Calculated properties

O12Ru2Y5 in C2/m, #12, Fe dopant on a Ru site (FeRu), 1 in every 4 substituted | mBEEF (remark: doubtful: it includes the strain energy of another functional's geometry) | energy of substitution -0.55 eV
Al7As4GaSb4 in R3m, #160, neutral antisite Al on the As sublattice (AlAs) (site 4 of 4), 48 atoms/cell | HSE06 (remark: doubtful: the moment doesn't fit the electron count, so bands are partly filled on this k-mesh) | calculated largest gap near E_F 0.520 eV | calculated energy separation between the highest filled and lowest empty states 0.000 eV | net spin magnetisation per cell 1 Bohr magnetons | largest atomic spin magnetic moment 0.089 Bohr magnetons
Al2Au3 in Pnma, #62, Ag dopant on an Au site (AgAu) (next to 6 Al and 4 Au), 1 in every 24 substituted | BEEF-vdW | density of electronic states g(E) within roughly 0.4 eV on either side of the Fermi level 0.244 states/eV per atom
AlFe2Pt3(010) surface in Cmmm, #65, 5.8-Å-thick slab | HSE06 | WF 4.74 eV